DFT results

aqueous cleavage of the Ti-N bond of Ti(OH)3-NHTi(OH)3 (a cluster model of the oxidised surface of a nitride of Ti) by acetic acid, 3 further explicit waters, etchant at 1 mol/L, a path on which the metal first binds the new group by ωB97M-V/SMD//B3LYP-D4 (remark: this method missed its lab check; no saddle was found, so a constrained structure stands in for it; includes the metal's uptake of water; the metal may hold too few waters; forms with a further bridge, which can be much lower, were left out) -> Gibbs energy of the second transition state relative to the separated reactants (Ti-N breaks, 25 °C) -28.7 kJ/mol
the aqueous cleavage of the Si-N bond of Si(NHSiH3)2(NH2)-NH2 (a cluster model of silicon nitride) by water (helped by NH3), 3 further explicit waters, etchant at 1 mol/L, associative path by ωB97M-V/SMD//B3LYP-D4 (remark: this method missed its lab check; in ωB97M-V/SMD it lies below a neighboring minimum, so is no barrier from that side) -> Gibbs energy of the second transition state relative to the separated reactants (2 H transfers, 25 °C) 67.7 kJ/mol, Gibbs energy of the third transition state relative to the separated reactants (Si-N breaks, 25 °C) 7.1 kJ/mol
Si-O bond cleavage in Si(C(CH3)3)(OH)2-OSiH3 by HF in aqueous solution (low-k film or silane monolayer cluster model), 3 further explicit waters, etchant at 1 mol/L, associative path by LC-ωPBE-D3(BJ)/SMD//B3LYP-D4 (remark: this method missed its lab check; in ωB97M-V/SMD it lies below a neighboring minimum, so is no barrier from that side) -> Gibbs energy of the second transition state relative to the separated reactants (H transfer, 25 °C) 66.4 kJ/mol, Gibbs energy of the third transition state relative to the separated reactants (Si-O breaks, 25 °C) 64.3 kJ/mol
rupture of the Hf–O linkage of HfF3–OSi(OH)3 (a molecular model of hafnium silicate) on reaction with HCl in water, 3 further explicit waters, etchant at 1 mol/L, its parts already together, a path on which the metal first binds the new group by r2SCAN-D4/SMD//B3LYP-D4 (remark: this method missed its lab check; in ωB97M-V/SMD it lies below a neighboring minimum, so is no barrier from that side; includes the metal's uptake of water; the metal may hold too few waters; forms with a further bridge, which can be much lower, were left out) -> Gibbs energy of the second transition state relative to the separated reactants (H transfer, 25 °C) -70.0 kJ/mol
cleavage of the Hf–O bond by H2O2 (O–O bond retained) in water for the Hf(OH)F2-OHf(OH)3 cluster model of HfO2, 3 further explicit waters, etchant at 1 mol/L, a path on which the metal first binds the new group by LC-ωPBE-D3(BJ)/SMD//B3LYP-D4 (remark: this method missed its lab check; in ωB97M-V/SMD it lies below a neighboring minimum, so is no barrier from that side; includes the metal's uptake of water; the metal may hold too few waters; forms with a further bridge, which can be much lower, were left out) -> Gibbs energy of the second transition state relative to the separated reactants (H transfer, 25 °C) -113.1 kJ/mol
OH⁻(aq) with N(CH3)4⁺(aq) cleaving the Si-Si bond of Si(OH)2-Si on an edge of a ten-atom silicon cluster capped with H modelling a (100) surface, 3 further explicit waters, etchant at 1 mol/L, its parts already together, associative path by PBE0-D3(BJ)/SMD//B3LYP-D4 (remark: this method missed its lab check; in ωB97M-V/SMD it lies below a neighboring minimum, so is no barrier from that side) -> Gibbs energy of the second transition state relative to the separated reactants (Si-Si breaks, 25 °C) -4.2 kJ/mol
the aqueous cleavage of the Ge-Ge bond of Ge(GeH3)(OH)2-GeH3 (a cluster model of germanium) by HF, 2 further explicit waters, etchant at 1 mol/L, direct path with no adduct by LC-ωPBE-D3(BJ)/SMD//B3LYP-D4 (remark: this method missed its lab check; in ωB97M-V/SMD it lies below a neighboring minimum, so is no barrier from that side) -> Gibbs energy of the second transition state relative to the separated reactants (H transfer, 25 °C) 138.3 kJ/mol
Si–O bond cleavage in Si(OSiH3)F2-OSiH3 (a cluster model of SiO2) by H3PO4 together with H3O⁺ in aqueous solution, 3 further explicit waters, etchant at 1 mol/L, its parts already together, associative path by ωB97M-V/C-PCM//B3LYP-D4 (remark: this method missed its lab check; in ωB97M-V/SMD it lies below a neighboring minimum, so is no barrier from that side) -> Gibbs energy of the second transition state relative to the separated reactants (H transfer, 25 °C) 67.3 kJ/mol
the aqueous cleavage of the Ge-N bond of GeF3-NH2 (a cluster model of the oxidised surface of a nitride of Ge) by acid hydrolysis with H3O⁺, 3 further explicit waters, etchant at 1 mol/L, associative path by ωB97M-V/SMD//B3LYP-D4 (remark: this method missed its lab check; in ωB97M-V/SMD it lies below a neighboring minimum, so is no barrier from that side) -> Gibbs energy of the second transition state relative to the separated reactants (H transfer, 25 °C) 8.2 kJ/mol
reaction in which HF2⁻ cleaves the Sn–N bond of Sn(OH)3-NHSn(OH)3, a model fragment of an oxidised tin nitride surface, in an aqueous medium, 3 further explicit waters, etchant at 1 mol/L, a path on which the metal first binds the new group by LC-ωPBE-D3(BJ)/SMD//B3LYP-D4 (remark: this method missed its lab check; includes the metal's uptake of water; the metal may hold too few waters; forms with a further bridge, which can be much lower, were left out) -> Gibbs energy of the second transition state relative to the separated reactants (Sn-F forms and H transfer, 25 °C) -94.2 kJ/mol, Gibbs energy of the second intermediate relative to the separated reactants (with the bond whole and a new group other than water on the metal, 25 °C) -149.2 kJ/mol, Gibbs energy of the third transition state relative to the separated reactants (Sn-N breaks, 25 °C) -73.6 kJ/mol
aqueous-phase Si–N bond scission in the SiCN cluster model Si(CH3)(OH)2-NHSiH3 by HF in the presence of HCl, 3 further explicit waters, etchant at 1 mol/L, its parts already together, associative path by ωB97M-V/C-PCM//B3LYP-D4 (remark: this method missed its lab check; in ωB97M-V/SMD it lies below a neighboring minimum, so is no barrier from that side) -> Gibbs energy of the second transition state relative to the separated reactants (Si-N breaks, 25 °C) -14.1 kJ/mol
aqueous cleavage of the Si-Ge bond of Si(OH)2-Ge on an edge of a ten-atom cage cut from silicon and capped with H, as on a (100) face, with Si elsewhere (a cluster model of SiGe) by HF, 3 further explicit waters, etchant at 1 mol/L, associative path by PBE0-D3(BJ)/SMD//B3LYP-D4 (remark: this method missed its lab check; in ωB97M-V/SMD it lies below a neighboring minimum, so is no barrier from that side) -> Gibbs energy of the second transition state relative to the separated reactants (Si-Ge breaks, 25 °C) 38.6 kJ/mol
Si–O bond cleavage in SiF3-OSi(OH)3 (a cluster model of SiO2) by H3PO4 in aqueous solution, no further explicit waters, etchant at 1 mol/L, associative path by LC-ωPBE-D3(BJ)/SMD//B3LYP-D4 (remark: this method missed its lab check; in ωB97M-V/SMD it lies below a neighboring minimum, so is no barrier from that side) -> Gibbs energy of the second transition state relative to the separated reactants (H transfer, 25 °C) 38.5 kJ/mol
aqueous cleavage of the Si-O bond of Si(SiH3)3-OH (a cluster model of silicon) by F⁻, 3 further explicit waters, etchant at 1 mol/L, associative path by PBE0-D3(BJ)/SMD//B3LYP-D4 (remark: this method missed its lab check; in ωB97M-V/SMD it lies below a neighboring minimum, so is no barrier from that side) -> Gibbs energy of the second transition state relative to the separated reactants (Si-O breaks and 2 H transfers, 25 °C) 83.2 kJ/mol
aqueous oxidation of the Si-C bond in Si(OH)2F-CH2SiH3, a cluster model of SiC or SiCO, by H2SO5, 3 further explicit waters, etchant at 1 mol/L, its parts already together, multistep oxidation by ωB97M-V/SMD//B3LYP-D4 (remark: this method missed its lab check; probably too high, as this functional overestimates saddles with a long O-O bond) -> Gibbs energy of the second transition state relative to the separated reactants (C-O forms, Si-C breaks, O-O breaks and 2 H transfers, 25 °C) 141.0 kJ/mol
aqueous reaction Si(CH3)(OH)2-CH3 + H2O (Si–C cleavage, low-k organosilicate cluster model), 3 further explicit waters, in pure water, dissociative path by ωB97M-V/C-PCM//B3LYP-D4 (remark: this method missed its lab check; no saddle was found, so a constrained structure stands in for it) -> Gibbs energy of the second transition state relative to the separated reactants (Si-O forms, 25 °C) 115.4 kJ/mol
aqueous cleavage of the Si-Si bond of Si(OH)-Si at a corner of a ten-atom cage cut from silicon and capped with H, as on a (111) face (a cluster model of silicon) by water (helped by H3PO4), 3 further explicit waters, etchant at 1 mol/L, associative path by PBE0-D3(BJ)/SMD//B3LYP-D4 (remark: this method missed its lab check; no saddle was found, so a constrained structure stands in for it; in ωB97M-V/SMD it lies below a neighboring minimum, so is no barrier from that side) -> Gibbs energy of the second transition state relative to the separated reactants (Si-Si breaks, 25 °C) 97.6 kJ/mol
Ge(GeH3)2F-H + CH3CO3H reaction (Ge–H oxidation in water, Ge cluster model), 3 further explicit waters, etchant at 1 mol/L, multistep oxidation by ωB97M-V/C-PCM//B3LYP-D4 (remark: this method missed its lab check; probably too high, as this functional overestimates saddles with a long O-O bond) -> Gibbs energy of the second transition state relative to the separated reactants (Ge-O forms, H-O forms, Ge-H breaks and O-O breaks, 25 °C) 130.9 kJ/mol
Si–Cl bond cleavage by F⁻ in Si(SiH3)3–Cl (a cluster model of halogen-etched silicon) in aqueous solution, 3 further explicit waters, etchant at 1 mol/L, associative path by LC-ωPBE-D3(BJ)/SMD//B3LYP-D4 (remark: this method missed its lab check; no saddle was found, so a constrained structure stands in for it) -> Gibbs energy of the second transition state relative to the separated reactants (Si-Cl breaks, 25 °C) -9.6 kJ/mol
rupture of the Zr–O linkage of ZrF3–OSi(OH)3 (a molecular model of zirconium silicate) on reaction with HCl in water, 3 further explicit waters, etchant at 1 mol/L, its parts already together, a path on which the metal first binds the new group by LC-ωPBE-D3(BJ)/SMD//B3LYP-D4 (remark: this method missed its lab check; in ωB97M-V/SMD it lies below a neighboring minimum, so is no barrier from that side; includes the metal's uptake of water; the metal may hold too few waters; forms with a further bridge, which can be much lower, were left out) -> Gibbs energy of the second transition state relative to the separated reactants (H transfer, 25 °C) -62.5 kJ/mol
Si-Si oxidation in the Si(OH)3-SiH2OH silicon cluster model by H2O2(aq), 3 further explicit waters, etchant at 1 mol/L, multistep oxidation by PBE0-D3(BJ)/SMD//B3LYP-D4 (remark: this method missed its lab check; in ωB97M-V/SMD it lies below a neighboring minimum, so is no barrier from that side) -> Gibbs energy of the second transition state relative to the separated reactants (H transfer, 25 °C) 54.1 kJ/mol
reaction in which Br2 in water oxidizes the zinc–selenium bond of the ZnSe model cluster Zn(OH)(H2O)2-SeH, 3 further explicit waters, etchant at 1 mol/L, multistep oxidation by ωB97M-V/SMD//B3LYP-D4 (remark: this method missed its lab check; in ωB97M-V/SMD it lies below a neighboring minimum, so is no barrier from that side; includes the metal's uptake of water; the metal may hold too few waters) -> Gibbs energy of the second transition state relative to the separated reactants (Zn-Se breaks and Br-Br breaks, 25 °C) -55.4 kJ/mol
the aqueous cleavage of the Si-N bond of SiF2-NH in the ring SiF2NH(SiH2NH)3 (a cluster model of silicon nitride) by OH⁻, 3 further explicit waters, etchant at 1 mol/L, associative path by PBE0-D3(BJ)/SMD//B3LYP-D4 (remark: this method missed its lab check; in ωB97M-V/SMD it lies below a neighboring minimum, so is no barrier from that side) -> Gibbs energy of the second transition state relative to the separated reactants (2 H transfers, 25 °C) 27.8 kJ/mol, Gibbs energy of the third transition state relative to the separated reactants (H transfer, 25 °C) 7.8 kJ/mol
aqueous cleavage of the Si-O bond of Si(OH)F2-OH by F⁻ with NH4⁺, 3 further explicit waters, etchant at 1 mol/L, its parts already together, associative path by PBE0-D3(BJ)/SMD//B3LYP-D4 (remark: this method missed its lab check; in ωB97M-V/SMD it lies below a neighboring minimum, so is no barrier from that side) -> Gibbs energy of the second transition state relative to the separated reactants (2 H transfers, 25 °C) 24.5 kJ/mol